Calculations on an indium atom occupying a silicon lattice site (InSi) in beta-Si3N4 (1E20 defects/cm3 of charge -3, In shifted off its lattice site (interstitial-like, adjacent vacancy), phonon scattering by carriers not included) with r2SCAN + T-matrix and Boltzmann transport (remark: this method missed its lab check on dopants that give free carriers; the defect's scattering is probably a little low; this method makes the pure crystal's conductivity far too high) yield a mean phonon-defect scattering rate (2 THz) of 5.2 ns⁻¹, a mean phonon-defect scattering rate (3 THz) of 210 ns⁻¹, a mean phonon-defect scattering rate (4 THz) of 62 ns⁻¹, a mean phonon-defect scattering rate (6 THz) of 140 ns⁻¹, a mean phonon-defect scattering rate (8 THz) of 220 ns⁻¹ and a mean phonon-defect scattering rate (12 THz) of 210 ns⁻¹.

With PBEsol (partly with r2SCAN force constants) + T-matrix and Boltzmann transport, we obtain for an interstitial iron atom (Fe_i) in cubic BAs (neutral charge state, spin moment 2 μ_B, defect density 1×10²⁰ cm⁻³) (remark: the same calculation in r2SCAN missed its lab check; leaves out scattering by the defect's spin or reorientation; from a small supercell, whose images affect the defect strongly) a mean phonon-defect scattering rate (1.5 THz) of 0.27 ns⁻¹, a mean phonon-defect scattering rate (2 THz) of 0.97 ns⁻¹, a mean phonon-defect scattering rate (3 THz) of 8.0 ns⁻¹, a mean phonon-defect scattering rate (4 THz) of 57 ns⁻¹, a mean phonon-defect scattering rate (6 THz) of 95 ns⁻¹ and a mean phonon-defect scattering rate (8 THz) of 44 ns⁻¹.

Calculations on an antimony atom occupying an indium lattice site (SbIn) in zinc-blende InAs (F-43m) (q = +2, defect density 1×10²⁰ cm⁻³, without phonon-carrier scattering) with r2SCAN + T-matrix and Boltzmann transport (remark: this method missed its lab check on dopants that give free carriers; the defect's scattering is probably a little low; the host's gap nearly or wholly closes in this functional) yield a mean phonon-defect scattering rate (0.5 THz) of 0.013 ns⁻¹, a mean phonon-defect scattering rate (1 THz) of 0.46 ns⁻¹, a mean phonon-defect scattering rate (1.5 THz) of 34 ns⁻¹ and a mean phonon-defect scattering rate (2 THz) of 31 ns⁻¹.

Calculations on substitutional rhodium (RhSi) in Si-I (q = +1, defect density 1×10²⁰ cm⁻³, without phonon-carrier scattering) with r2SCAN + T-matrix and Boltzmann transport (remark: this method missed its lab check on dopants that give free carriers) yield a mean phonon-defect scattering rate (1 THz) of 0.28 ns⁻¹, a mean phonon-defect scattering rate (1.5 THz) of 2.0 ns⁻¹, a mean phonon-defect scattering rate (2 THz) of 13 ns⁻¹, a mean phonon-defect scattering rate (3 THz) of 220 ns⁻¹, a mean phonon-defect scattering rate (4 THz) of 82 ns⁻¹ and a mean phonon-defect scattering rate (6 THz) of 94 ns⁻¹.

Calculations on Au on Mg's site in MgO (Fm-3m) (charge +1, 2 unpaired electrons, no free-carrier scattering, 1e20 defects/cm³) with PBEsol (partly with r2SCAN force constants) + T-matrix and Boltzmann transport (remark: the same calculation in r2SCAN missed its lab check on dopants that give free carriers; the defect's scattering is probably a little low; leaves out scattering by the defect's spin or reorientation) yield a mean phonon-defect scattering rate (2 THz) of 9.4 ns⁻¹, a mean phonon-defect scattering rate (3 THz) of 200 ns⁻¹, a mean phonon-defect scattering rate (4 THz) of 350 ns⁻¹, a mean phonon-defect scattering rate (6 THz) of 68 ns⁻¹, a mean phonon-defect scattering rate (8 THz) of 52 ns⁻¹ and a mean phonon-defect scattering rate (12 THz) of 150 ns⁻¹.

Calculations on a hafnium atom occupying a germanium lattice site (HfGe) in zinc-blende GeSi (ordered structure, neutral charge state, off-center Hf, defect concentration 1×10²⁰ cm⁻³) with HSE06 (partly with r2SCAN force constants) + T-matrix and Boltzmann transport (remark: the same calculation in r2SCAN missed its lab check; from a small supercell, whose images affect the defect strongly; the real, disordered material conducts heat much less well) yield a mean phonon-defect scattering rate (0.5 THz) of 0.084 ns⁻¹, a mean phonon-defect scattering rate (1 THz) of 2.6 ns⁻¹, a mean phonon-defect scattering rate (1.5 THz) of 77 ns⁻¹, a mean phonon-defect scattering rate (2 THz) of 160 ns⁻¹, a mean phonon-defect scattering rate (3 THz) of 130 ns⁻¹ and a mean phonon-defect scattering rate (4 THz) of 90 ns⁻¹.

With HSE06 (partly with r2SCAN force constants) + T-matrix and Boltzmann transport, we obtain for an aluminum atom occupying a carbon lattice site (AlC) in 4H-SiC (4H structure, h site of the C sublattice, defect charge -1, 1 × 10^20 defects per cm³, scattering by free carriers omitted) (remark: the same calculation in r2SCAN missed its lab check on dopants that give free carriers; the defect's scattering is probably a little low; from a small supercell, whose images affect the defect strongly) a mean phonon-defect scattering rate (2 THz) of 0.33 ns⁻¹, a mean phonon-defect scattering rate (3 THz) of 1.9 ns⁻¹, a mean phonon-defect scattering rate (4 THz) of 8.6 ns⁻¹, a mean phonon-defect scattering rate (6 THz) of 310 ns⁻¹, a mean phonon-defect scattering rate (8 THz) of 180 ns⁻¹ and a mean phonon-defect scattering rate (12 THz) of 130 ns⁻¹.

With HSE06 (partly with r2SCAN force constants) + T-matrix and Boltzmann transport, we obtain for the O vacancy in beta-Ga2O3 (C2/m) (3-fold O site, two of its bonds to octahedral Ga, q = +2, without phonon-carrier scattering, defect density 1e20 cm⁻³) (remark: the same calculation in r2SCAN missed its lab check on dopants that give free carriers; the defect's scattering is probably a little low; a lower structure may have been missed; this charge state may not be the stable one) a mean phonon-defect scattering rate (1.5 THz) of 19 ns⁻¹, a mean phonon-defect scattering rate (2 THz) of 190 ns⁻¹, a mean phonon-defect scattering rate (3 THz) of 140 ns⁻¹, a mean phonon-defect scattering rate (4 THz) of 140 ns⁻¹ and a mean phonon-defect scattering rate (6 THz) of 140 ns⁻¹.

With HSE06 (partly with r2SCAN force constants) + T-matrix and Boltzmann transport, we obtain for a tungsten atom occupying a gallium lattice site (WGa) in zinc-blende GaP (F-43m) (defect density 1e20 cm-3, +1 charge state, 2 unpaired spins, electron-phonon scattering not included) (remark: the same calculation in r2SCAN missed its lab check on dopants that give free carriers; the defect's scattering is probably a little low; leaves out scattering by the defect's spin or reorientation; from a small supercell, whose images affect the defect strongly) a mean phonon-defect scattering rate (0.5 THz) of 0.029 ns⁻¹, a mean phonon-defect scattering rate (1 THz) of 0.58 ns⁻¹, a mean phonon-defect scattering rate (1.5 THz) of 4.7 ns⁻¹, a mean phonon-defect scattering rate (2 THz) of 42 ns⁻¹ and a mean phonon-defect scattering rate (3 THz) of 63 ns⁻¹.

Calculations on a carbon atom occupying an aluminum lattice site (CAl) in wurtzite AlN (1×10²⁰ cm⁻³ defects in the -1 charge state, C displaced from the lattice site on relaxation, without phonon–carrier scattering) with PBEsol (partly with r2SCAN force constants) + T-matrix and Boltzmann transport (remark: the same calculation in r2SCAN missed its lab check on dopants that give free carriers; the defect's scattering is probably a little low) yield a mean phonon-defect scattering rate (2 THz) of 0.46 ns⁻¹, a mean phonon-defect scattering rate (3 THz) of 2.6 ns⁻¹, a mean phonon-defect scattering rate (4 THz) of 9.9 ns⁻¹, a mean phonon-defect scattering rate (6 THz) of 120 ns⁻¹, a mean phonon-defect scattering rate (8 THz) of 140 ns⁻¹ and a mean phonon-defect scattering rate (12 THz) of 140 ns⁻¹.

With r2SCAN + T-matrix and Boltzmann transport, we obtain for a selenium atom occupying a nitrogen lattice site (SeN) in wurtzite GaN (q = +1, defect density 1×10²⁰ cm⁻³, without phonon-carrier scattering) (remark: this method missed its lab check on dopants that give free carriers; the defect's scattering is probably a little low) a mean phonon-defect scattering rate (1 THz) of 0.073 ns⁻¹, a mean phonon-defect scattering rate (1.5 THz) of 0.47 ns⁻¹, a mean phonon-defect scattering rate (2 THz) of 2.2 ns⁻¹, a mean phonon-defect scattering rate (3 THz) of 70 ns⁻¹, a mean phonon-defect scattering rate (4 THz) of 77 ns⁻¹ and a mean phonon-defect scattering rate (6 THz) of 54 ns⁻¹.

With PBEsol (partly with r2SCAN force constants) + T-matrix and Boltzmann transport, we obtain for an interstitial magnesium atom (Mg_i) in C (Fd-3m) (q = +2, defect density 1×10²⁰ cm⁻³, without phonon-carrier scattering) (remark: the same calculation in r2SCAN missed its lab check on dopants that give free carriers; from a small supercell, whose images affect the defect strongly) a mean phonon-defect scattering rate (4 THz) of 1.5 ns⁻¹, a mean phonon-defect scattering rate (6 THz) of 11 ns⁻¹, a mean phonon-defect scattering rate (8 THz) of 65 ns⁻¹, a mean phonon-defect scattering rate (12 THz) of 340 ns⁻¹, a mean phonon-defect scattering rate (16 THz) of 170 ns⁻¹ and a mean phonon-defect scattering rate (24 THz) of 250 ns⁻¹.

With PBEsol (partly with r2SCAN force constants) + T-matrix and Boltzmann transport, we obtain for C on O's site in alpha-Al2O3 (R-3c) (charge -1, 1 unpaired electron, no free-carrier scattering, 1e20 defects/cm³) (remark: the same calculation in r2SCAN missed its lab check on dopants that give free carriers; the defect's scattering is probably a little low; leaves out scattering by the defect's spin or reorientation) a mean phonon-defect scattering rate (2 THz) of 0.13 ns⁻¹, a mean phonon-defect scattering rate (3 THz) of 0.68 ns⁻¹, a mean phonon-defect scattering rate (4 THz) of 2.3 ns⁻¹, a mean phonon-defect scattering rate (6 THz) of 27 ns⁻¹, a mean phonon-defect scattering rate (8 THz) of 71 ns⁻¹ and a mean phonon-defect scattering rate (12 THz) of 94 ns⁻¹.

Calculations on an indium atom occupying a beryllium lattice site (InBe) in wurtzite BeO (q = -1, defect density 1×10²⁰ cm⁻³, without phonon-carrier scattering) with r2SCAN + T-matrix and Boltzmann transport (remark: this method missed its lab check on dopants that give free carriers; the defect's scattering is probably a little low) yield a mean phonon-defect scattering rate (3 THz) of 350 ns⁻¹, a mean phonon-defect scattering rate (4 THz) of 380 ns⁻¹, a mean phonon-defect scattering rate (6 THz) of 86 ns⁻¹, a mean phonon-defect scattering rate (8 THz) of 150 ns⁻¹, a mean phonon-defect scattering rate (12 THz) of 200 ns⁻¹ and a mean phonon-defect scattering rate (16 THz) of 250 ns⁻¹.

Calculations on an interstitial nitrogen atom (N_i) in ZB GaAs (q = -1, defect density 1×10²⁰ cm⁻³, without phonon-carrier scattering) with HSE06 (partly with r2SCAN force constants) + T-matrix and Boltzmann transport (remark: the same calculation in r2SCAN missed its lab check on dopants that give free carriers; the defect's scattering is probably a little low; from a small supercell, whose images affect the defect strongly; rough, as an atom is too loosely held to be harmonic) yield a mean phonon-defect scattering rate (0.5 THz) of 0.21 ns⁻¹, a mean phonon-defect scattering rate (1 THz) of 8.1 ns⁻¹, a mean phonon-defect scattering rate (1.5 THz) of 130 ns⁻¹, a mean phonon-defect scattering rate (2 THz) of 73 ns⁻¹, a mean phonon-defect scattering rate (3 THz) of 51 ns⁻¹ and a mean phonon-defect scattering rate (4 THz) of 16 ns⁻¹.

Calculations on As on P's site in zinc-blende AlP (F-43m) (neutral, 1e20 defects/cm³) with PBEsol (partly with r2SCAN force constants) + T-matrix and Boltzmann transport (remark: the same calculation in r2SCAN missed its lab check) yield a mean phonon-defect scattering rate (1 THz) of 0.13 ns⁻¹, a mean phonon-defect scattering rate (1.5 THz) of 0.92 ns⁻¹, a mean phonon-defect scattering rate (2 THz) of 5.1 ns⁻¹, a mean phonon-defect scattering rate (3 THz) of 96 ns⁻¹, a mean phonon-defect scattering rate (4 THz) of 46 ns⁻¹ and a mean phonon-defect scattering rate (6 THz) of 32 ns⁻¹.

Calculations on a germanium atom occupying a gallium lattice site (GeGa) in cubic GaSb (q = +1, defect density 1×10²⁰ cm⁻³, without phonon-carrier scattering) with PBEsol (partly with r2SCAN force constants) + T-matrix and Boltzmann transport (remark: the same calculation in r2SCAN missed its lab check on dopants that give free carriers; the defect's scattering is probably a little low; the change in the bonds probably reaches beyond the atoms calculated; the host's gap nearly or wholly closes in this functional) yield a mean phonon-defect scattering rate (0.5 THz) of 0.0031 ns⁻¹, a mean phonon-defect scattering rate (1 THz) of 0.085 ns⁻¹, a mean phonon-defect scattering rate (1.5 THz) of 6.9 ns⁻¹, a mean phonon-defect scattering rate (2 THz) of 4.5 ns⁻¹ and a mean phonon-defect scattering rate (3 THz) of 0.78 ns⁻¹.

With HSE06 (partly with r2SCAN force constants) + T-matrix and Boltzmann transport, we obtain for a vacancy on Sb's site in AlSb (F-43m) (charge +3, no free-carrier scattering, 1e20 defects/cm³) (remark: the same calculation in r2SCAN missed its lab check on dopants that give free carriers; the defect's scattering is probably a little low; a lower structure may have been missed; this charge state may not be the stable one) a mean phonon-defect scattering rate (0.5 THz) of 0.63 ns⁻¹, a mean phonon-defect scattering rate (1 THz) of 12 ns⁻¹, a mean phonon-defect scattering rate (1.5 THz) of 110 ns⁻¹, a mean phonon-defect scattering rate (2 THz) of 130 ns⁻¹ and a mean phonon-defect scattering rate (3 THz) of 110 ns⁻¹.

Calculations on an yttrium atom occupying a gallium lattice site (YGa) in GaInZnO4 (R3m) (ordered structure, neutral charge state, defect concentration 1×10²⁰ cm⁻³) with PBEsol (partly with r2SCAN force constants) + T-matrix and Boltzmann transport (remark: the same calculation in r2SCAN missed its lab check; the real, disordered material conducts heat much less well) yield a mean phonon-defect scattering rate (0.5 THz) of 0.0048 ns⁻¹, a mean phonon-defect scattering rate (1 THz) of 0.091 ns⁻¹, a mean phonon-defect scattering rate (1.5 THz) of 0.63 ns⁻¹, a mean phonon-defect scattering rate (2 THz) of 5.6 ns⁻¹, a mean phonon-defect scattering rate (3 THz) of 37 ns⁻¹ and a mean phonon-defect scattering rate (4 THz) of 43 ns⁻¹.

With HSE06 (partly with r2SCAN force constants) + T-matrix and Boltzmann transport, we obtain for a tin atom occupying a boron lattice site (SnB) in c-BP (q = +1, defect density 1×10²⁰ cm⁻³, without phonon-carrier scattering) (remark: the same calculation in r2SCAN missed its lab check on dopants that give free carriers; from a small supercell, whose images affect the defect strongly) a mean phonon-defect scattering rate (1.5 THz) of 0.59 ns⁻¹, a mean phonon-defect scattering rate (2 THz) of 2.5 ns⁻¹, a mean phonon-defect scattering rate (3 THz) of 55 ns⁻¹, a mean phonon-defect scattering rate (4 THz) of 570 ns⁻¹, a mean phonon-defect scattering rate (6 THz) of 60 ns⁻¹ and a mean phonon-defect scattering rate (8 THz) of 110 ns⁻¹.

Calculations on a molybdenum atom occupying a zinc lattice site (MoZn) in wurtzite ZnO (q = +4, defect density 1×10²⁰ cm⁻³, without phonon-carrier scattering) with HSE06 (partly with r2SCAN force constants) + T-matrix and Boltzmann transport (remark: the same calculation in r2SCAN missed its lab check on dopants that give free carriers; the defect's scattering is probably a little low; the change in the bonds probably reaches beyond the atoms calculated; rough, as an atom is too loosely held to be harmonic) yield a mean phonon-defect scattering rate (1.5 THz) of 140 ns⁻¹, a mean phonon-defect scattering rate (2 THz) of 200 ns⁻¹, a mean phonon-defect scattering rate (3 THz) of 160 ns⁻¹ and a mean phonon-defect scattering rate (4 THz) of 150 ns⁻¹.

Calculations on an interstitial oxygen atom (O_i) in B3 AlAs (q = -2, defect density 1×10²⁰ cm⁻³, without phonon-carrier scattering) with r2SCAN + T-matrix and Boltzmann transport (remark: this method missed its lab check on dopants that give free carriers; the defect's scattering is probably a little low) yield a mean phonon-defect scattering rate (0.5 THz) of 0.042 ns⁻¹, a mean phonon-defect scattering rate (1 THz) of 0.74 ns⁻¹, a mean phonon-defect scattering rate (1.5 THz) of 4.1 ns⁻¹, a mean phonon-defect scattering rate (2 THz) of 16 ns⁻¹, a mean phonon-defect scattering rate (3 THz) of 100 ns⁻¹ and a mean phonon-defect scattering rate (4 THz) of 140 ns⁻¹.

Calculations on an indium atom occupying a zirconium lattice site (InZr) in baddeleyite (ZrO2) (q = -1, defect density 1×10²⁰ cm⁻³, without phonon-carrier scattering) with PBEsol (partly with r2SCAN force constants) + T-matrix and Boltzmann transport (remark: the same calculation in r2SCAN missed its lab check on dopants that give free carriers; the defect's scattering is probably a little low; the host's anharmonic force constants fit less well than usual) yield a mean phonon-defect scattering rate (1.5 THz) of 0.90 ns⁻¹, a mean phonon-defect scattering rate (2 THz) of 3.0 ns⁻¹, a mean phonon-defect scattering rate (3 THz) of 25 ns⁻¹, a mean phonon-defect scattering rate (4 THz) of 47 ns⁻¹, a mean phonon-defect scattering rate (6 THz) of 41 ns⁻¹ and a mean phonon-defect scattering rate (8 THz) of 59 ns⁻¹.

With HSE06 (partly with r2SCAN force constants) + T-matrix and Boltzmann transport, we obtain for a fluorine atom occupying a nitrogen lattice site (FN) in cubic BN (charge state +1, 1 unpaired electron, free-carrier scattering neglected, defect concentration 1 × 10²⁰ cm⁻³) (remark: the same calculation in r2SCAN missed its lab check on dopants that give free carriers; the defect's scattering is probably a little low; leaves out scattering by the defect's spin or reorientation; from a small supercell, whose images affect the defect strongly; rough, as an atom is too loosely held to be harmonic; rough, as its distortion may be an artifact of one k-point) a mean phonon-defect scattering rate (3 THz) of 26 ns⁻¹, a mean phonon-defect scattering rate (4 THz) of 130 ns⁻¹, a mean phonon-defect scattering rate (6 THz) of 14 ns⁻¹, a mean phonon-defect scattering rate (8 THz) of 84 ns⁻¹, a mean phonon-defect scattering rate (12 THz) of 86 ns⁻¹ and a mean phonon-defect scattering rate (16 THz) of 120 ns⁻¹.